Simulation summary

Task: estimate the PBEsol+DMFT result for CoNi3 (space group R-3m).
Answer: largest lasting moment of a d shell in the paramagnet 1.412 μB, largest instantaneous moment of a d shell 1.794 μB and mass enhancement of the quasiparticles 3.112

Task: estimate the PBEsol+DMFT result for a neutral missing Sb atom (V_{Sb}) in FePd5Sb (space group P4/mmm) (supercell of 28 atoms).
Answer: largest lasting moment of a d shell in the paramagnet 3.025 μB and largest instantaneous moment of a d shell 3.121 μB

Task: estimate the PBEsol+DMFT result for a neutral missing Zn atom (V_{Zn}) in CoY2Zn (space group P4/mmm) (supercell of 32 atoms).
Answer: largest lasting moment of a d shell in the paramagnet 0.653 μB and largest instantaneous moment of a d shell 1.551 μB

Task: estimate the PBEsol+DMFT result for GeMn2Ta (space group P4/mmm).
Answer: largest lasting moment of a d shell in the paramagnet 0.546 μB and largest instantaneous moment of a d shell 1.919 μB

Q: What does PBEsol+DMFT give for Co3Rh2 (space group R-3m)?
A: The largest lasting moment of a d shell in the paramagnet is 0.913 μB, the largest instantaneous moment of a d shell is 1.702 μB and the mass enhancement of the quasiparticles is 2.186.

Task: estimate the PBEsol+DMFT result for the SnV2(110) surface (space group I4/mmm) (4.6 Å thick).
Answer: largest lasting moment of a d shell in the paramagnet 0.890 μB, largest instantaneous moment of a d shell 2.103 μB and mass enhancement of the quasiparticles 2.049

Task: estimate the PBEsol+DMFT result for the Ir2Mg6Rh(0001) surface (space group P-3m1) (8.4 Å thick).
Answer: largest lasting moment of a d shell in the paramagnet 0.039 μB, largest instantaneous moment of a d shell 0.890 μB and mass enhancement of the quasiparticles 1.015

Task: estimate the PBEsol+DMFT result for thortveitite-type manganous pyrophosphate (remark: not the ground state).
Answer: largest lasting moment of a d shell in the paramagnet 4.873 μB and largest instantaneous moment of a d shell 4.886 μB

Task: estimate the PBEsol+DMFT result for AlMg2S8Ti3 (space group R-3m).
Answer: largest lasting moment of a d shell in the paramagnet 0.644 μB and largest instantaneous moment of a d shell 1.534 μB

Task: estimate the PBEsol+DMFT result for N4Nb2VZr (space group Imm2).
Answer: largest lasting moment of a d shell in the paramagnet 0.518 μB, largest instantaneous moment of a d shell 1.773 μB and mass enhancement of the quasiparticles 1.401

Q: What does PBEsol+DMFT give for a neutral missing Mn atom (V_{Mn}) in AgCMnSc2 (space group P4/mmm) (supercell of 30 atoms) (remark: not the ground state)?
A: The largest lasting moment of a d shell in the paramagnet is 3.048 μB and the largest instantaneous moment of a d shell is 3.311 μB.

Q: What does PBEsol+DMFT give for the AuBaCoP(100) surface (space group P4/nmm) (3.8 Å thick)?
A: The largest lasting moment of a d shell in the paramagnet is 0.153 μB, the largest instantaneous moment of a d shell is 1.365 μB and the mass enhancement of the quasiparticles is 1.210.